Relaxed structures from a DFT study of S on C's site next to a vacancy of C in SiC (P63mc); 4H polytype, on the C site with 4 Si at 1.88 to 1.90 Å

They can include metastable forms, forms that only their symmetry keeps from distorting, and reference structures, such as a clean host or a free molecule. Many lattices were held, and may come from another functional. Learned potentials proposed many of the starting structures, and made any amorphous part.

A supercell with the defect (78 C, 1 S and 80 Si atoms), relaxed in r2SCAN:
159
Lattice="-6.1558 10.6622 0 7.6948 -2.6655 -10.0772 -12.3116 -5.3311 0" pbc="T T T"
Si -4.619 -7.991 -10.068
Si -9.195 -0.013 -10.072
Si -3.075 0.045 -10.076
Si -0.004 0.008 -10.075
Si 1.579 2.638 -10.069
Si -7.744 2.659 -10.071
Si 4.62 -2.462 -10.011
Si -4.739 2.707 -9.989
Si -1.518 2.77 -9.981
Si 0.213 5.223 -9.999
C -6.157 -5.337 -8.194
C -3.082 -5.336 -8.194
C -7.695 -2.673 -8.195
C -4.616 -2.662 -8.198
C -1.534 -2.672 -8.199
C 1.55 -2.709 -8.211
C 4.617 -2.677 -8.179
C -9.233 -0.009 -8.182
C -6.17 -0.006 -8.193
C -3.074 0.005 -8.193
C 0.014 -0.02 -8.19
C 3.08 -0.016 -8.194
C 1.551 2.649 -8.179
C -10.778 2.663 -8.185
C -7.716 2.655 -8.178
C -3.08 5.212 -8.222
C -6.16 5.309 -8.196
C 0.017 5.312 -8.161
C -4.674 2.618 -8.107
C -1.496 2.628 -8.111
Si -4.617 -6.217 -7.553
Si -6.158 -3.556 -7.572
Si -3.074 -3.558 -7.578
Si 0.004 -3.581 -7.58
Si -7.694 -0.9 -7.556
Si -4.621 -0.876 -7.581
Si -1.536 -0.894 -7.574
Si 1.545 -0.927 -7.575
Si 3.084 1.762 -7.555
Si -7.7 4.436 -7.555
Si -3.087 7.011 -7.619
Si 4.614 -0.888 -7.541
Si 0.02 1.746 -7.53
Si -9.241 1.771 -7.544
Si -6.19 1.755 -7.518
Si -3.085 1.776 -7.55
Si -4.619 4.414 -7.545
Si -1.552 4.409 -7.54
Si 1.559 4.419 -7.527
Si 0.009 7.101 -7.549
C -7.698 -6.223 -5.661
C -9.235 -3.566 -5.666
C -6.167 -3.554 -5.69
C -3.079 -3.549 -5.689
C -7.7 -0.893 -5.661
C -4.624 -0.862 -5.701
C -1.539 -0.889 -5.677
C 1.54 -0.907 -5.676
C -12.311 1.775 -5.661
C -9.247 1.777 -5.652
C -3.08 1.792 -5.661
C -10.777 4.449 -5.658
C -7.708 4.446 -5.654
C -6.149 7.095 -5.684
C -3.073 7.085 -5.694
C -10.769 -0.899 -5.646
C -6.186 1.773 -5.631
C 0.015 1.761 -5.64
C -4.628 4.437 -5.645
C -1.527 4.439 -5.645
Si -1.524 -2.677 -5.088
Si -4.631 -2.647 -5.12
Si -3.08 0.021 -5.088
Si -4.607 7.977 -5.062
Si -6.159 -5.322 -5.035
Si -10.766 -2.678 -5.026
Si -7.701 -2.673 -5.044
Si -12.309 -0.002 -5.029
Si -9.234 0 -5.028
Si -6.165 0 -5.034
Si 0.007 -0.014 -5.043
Si 3.071 -0.011 -5.042
Si -10.778 2.674 -5.028
Si -7.713 2.672 -5.019
Si -4.631 2.665 -5.036
Si -1.529 2.664 -5.038
Si -9.244 5.347 -5.028
Si -6.159 5.324 -5.038
Si -3.078 5.321 -5.043
Si -1.545 7.987 -5.047
C -4.634 -2.605 -3.277
C -9.25 -5.336 -3.158
C -7.706 -2.671 -3.166
C -3.074 0.031 -3.191
C -13.848 2.675 -3.154
C -3.072 5.333 -3.15
C -12.325 5.359 -3.154
C -7.676 7.989 -3.19
C -4.613 7.987 -3.164
C -10.772 -2.666 -3.142
C -12.304 0.01 -3.145
C -9.236 0.007 -3.145
C -6.163 0.004 -3.147
C -0.002 -0.008 -3.149
C -10.777 2.688 -3.14
C -7.714 2.684 -3.13
C -4.619 2.667 -3.146
C -1.534 2.67 -3.148
C -6.157 5.334 -3.148
C -9.251 5.371 -3.129
Si -3.078 -1.764 -2.794
Si -10.777 -4.443 -2.517
Si -7.717 -4.443 -2.513
Si -12.305 -1.767 -2.519
Si -9.232 -1.774 -2.515
Si -6.168 -1.783 -2.527
Si -13.845 0.898 -2.52
Si -10.769 0.908 -2.513
Si -7.698 0.897 -2.512
Si -4.626 0.891 -2.534
Si -1.531 0.898 -2.536
Si -15.391 3.553 -2.526
Si -12.311 3.591 -2.515
Si -9.249 3.597 -2.498
Si -6.161 3.557 -2.519
Si -3.076 3.557 -2.523
Si -7.692 6.217 -2.515
Si -4.611 6.214 -2.522
Si -10.806 6.339 -2.522
Si -6.143 8.88 -2.534
C -6.145 -1.892 -0.666
C -10.807 -4.44 -0.624
C -12.306 -1.757 -0.626
C -9.247 -1.77 -0.624
C -13.837 0.905 -0.626
C -10.762 0.921 -0.622
C -7.678 0.877 -0.623
C -4.626 0.89 -0.634
C -1.528 0.913 -0.633
C -6.151 3.547 -0.625
C -15.388 3.553 -0.629
C -12.307 3.604 -0.616
C -9.244 3.623 -0.606
C -3.076 3.555 -0.626
C -13.961 6.208 -0.627
C -7.619 6.201 -0.617
C -4.595 6.213 -0.624
S -9.291 8.82 -0.632
C -6.111 8.889 -0.627
Si -10.953 7.081 -0.189
Si -10.775 -2.661 -0.003
Si -7.705 -2.681 -0.018
Si -13.836 -2.633 -0.002
Si -6.137 -0.098 -0.018
Si -15.372 0.006 -0.004
Si -12.298 0.022 -0.006
Si -9.23 0.005 -0.008
Si -13.844 2.687 -0.001
Si -4.625 2.673 -0.002
